First-principles data

At the r²SCAN+rVV10 level, As3 K2 Li1 O18 Te3 (space group P3) shows an enthalpy of formation of -1.43 eV atom⁻¹.
At the PBE level, Au2 Mn1 Pd1 (space group I4/mmm) shows an enthalpy of formation of -0.17 eV atom⁻¹.